First-principles data

crystal  symmetry  case  method  remark  result
MgO  Fm-3m  Ga on Mg's site next to a vacancy of Mg, charge +1, spin 1, about C2v symmetry, nucleus: O with 6 Mg at 2.08 to 2.14 Å, 2.95 Å from the atom with the most spin, mean of 4 alike  r2SCAN on HSE06 geometries  -  nuclear quadrupole coupling constant of ¹⁷O -0.69 MHz; N↑ − N↓ in the atom's Voronoi cell 0.033 electrons
monoclinic ZrO2  P21/c  Y on Zr's site, charge +1, spin 1, about C1 symmetry, nucleus: O with 3 Zr at 2.07 to 2.14 Å, 5.01 Å from the atom with the most spin  r2SCAN on HSE06 geometries  a lower, rearranged state exists  nuclear quadrupole coupling constant of ¹⁷O 1.05 MHz; N↑ − N↓ in the atom's Voronoi cell 0.039 electrons
ferroelectric orthorhombic hafnium oxide  -  (N_O + Al_Hf) complex, charge -1, spin 1/2, on the O site with 3 Hf at a mean 2.10 Å, about C1 symmetry, nucleus: O with 3 Hf at 2.02 to 2.10 Å, 2.9 Å from the atom with the most spin  HSE  the electron may be partly the host's own; the sign means little, as η is near 1  nuclear quadrupole coupling constant of ¹⁷O -0.96 MHz; nuclear quadrupole coupling asymmetry η 0.91
tetragonal strontium titanate  -  Mn_Ti defect, charge 0, spin 3/2, about C1 symmetry, nucleus: O with 1 Ti at 1.92 Å, 1 Mn at 1.95 Å and 2 Sr at 2.66 to 2.69 Å, 1.95 Å from the atom with the most spin  r2SCAN on HSE06 geometries  some of the distortion may be the host's own; its structure isn't quite that of the measured centre  nuclear quadrupole coupling constant of ¹⁷O -3.49 MHz; N↑ − N↓ in the atom's Voronoi cell 0.018 electrons
rutile tin dioxide  -  Tc_Sn defect, charge +2, spin 1/2, about D2h symmetry, nucleus: O with 3 Sn at 2.04 to 2.07 Å, 5.67 Å from the atom with the most spin, mean of 4 alike  r2SCAN on HSE06 geometries  -  nuclear quadrupole coupling constant of ¹⁷O 6.40 MHz; N↑ − N↓ in the atom's Voronoi cell 0.001 electrons
rutile titanium dioxide  P42/mnm  Pt_Ti defect, charge +2, spin 1, about C1 symmetry, nucleus: O with 3 Ti at 1.91 to 2.00 Å, 2.77 Å from the atom with the most spin, mean of 2 alike  PBEsol on HSE06 geometries  the sign means little, as η is near 1  nuclear quadrupole coupling constant of ¹⁷O 0.86 MHz
β-gallium oxide  -  (V_O + Ca_Ga) complex, charge +2, spin 1/2, on the Ga site with 4 O at a mean 1.84 Å and the O site with 3 Ga at a mean 1.91 Å, about C1 symmetry, nucleus: O with 3 Ga at 1.86 to 1.90 Å, 2.89 Å from the atom with the most spin  r2SCAN on HSE06 geometries  -  nuclear quadrupole coupling constant of ¹⁷O 5.63 MHz; N↑ − N↓ in the atom's Voronoi cell 0.035 electrons
ZrSiO4  I41/amd  Al on Si's site next to Al on Si's site, charge -1, spin 1/2, about Cs symmetry, nucleus: O with 1 Al at 1.73 Å and 2 Zr at 2.05 to 2.20 Å, 2.78 Å from the atom with the most spin, mean of 2 alike  HSE  this charge is never the stable one; the sign means little, as η is near 1  nuclear quadrupole coupling constant of ¹⁷O 0.78 MHz; nuclear quadrupole coupling asymmetry η 0.99